Simulation summary

[DFT-r2SCAN] amorphous multicomponent oxide with In, Ga and Zn cations in a mole ratio of 1:4:1, O atom (bonded to 1 In and 2 Ga; 3.35 Å from the defect) at interstitial H (charge -1; as H on metal; nearest metals Ga at 1.6 Å, Zn at 2.7 Å, Ga at 3.1 Å, Ga at 3.2 Å and Zn at 3.3 Å) (remark: such values missed their lab check; a learned potential made the glass; usually not the lowest form at this charge): quadrupole coupling C_Q of ¹⁷O = 4.39 MHz, field-gradient asymmetry η = 0.65
[DFT-HSE06] rhombohedral BaTiO3 [R3m], interstitial Cr (remark: a lower state may be missing; a further charge may be stable; this method missed its lab check): lowest stable charge = 0.00 e